Simulation summary

At the r2SCAN ΔSCF on r2SCAN+rVV10 geometries level, a Sn atom (in C6H18N3Sn; bonded to 3 N, and to O of the surface) of the adsorbed product of the step O-H* + Sn(NMe2)4 → O-Sn(NMe2)3* + HNMe2 on hydroxylated bixbyite In2O3(111), with 3.4 bridging OH per nm² (coverage 0.56 per nm²) (remark: its lab check passed, but had no case like this; its calibration, in a metal, may not carry over; the product may have lower forms) shows a Sn 3d5/2 core ionization energy (relative to the vacuum level of the surface with no adsorbate, calibrated using one experimental peak) of 491.03 eV.
According to RPBE ΔSCF on r2SCAN+rVV10 geometries, a Sn atom (in C6H18N3Sn; bonded to 3 N, and to Ta of the surface) of reacted Sn(NMe2)4 (split into C6H18N3Sn (on Ta) and C2H6N (on Ta)) on structurally distorted (100)-oriented cubic TaN with a bare surface (surface concentration Γ = 0.65 nm⁻²) (remark: its lab check passed, but had no case like this; the thin slab distorts; the surface is metastable, as it has a lower form; the slab is probably too thin, so it may be 0.4 eV off; its calibration, in a metal, may not carry over; other products may be lower) has a binding energy of the Sn 3d5/2 photoemission line (zero at the Fermi level, calibrated using one measured line) of 486.42 eV.
According to HSE06 ΔSCF on r2SCAN+rVV10 geometries, a Sn atom (bonded to 4 N, and to N of the surface) of intact adsorbed Sn(NMe2)4 on pristine (0001) facet of β-phase Si3N4 (surface concentration Γ = 0.67 nm⁻²) (remark: its lab check passed, but had no case like this; the surface is metastable, as it has a lower form; its calibration, in a metal, may not carry over; less sure, as electrons probably drifted into a level that the hole pulls down) has a Sn 3d5/2 core ionization energy (relative to the vacuum level of the surface with no adsorbate, calibrated using one experimental peak) of 492.86 eV.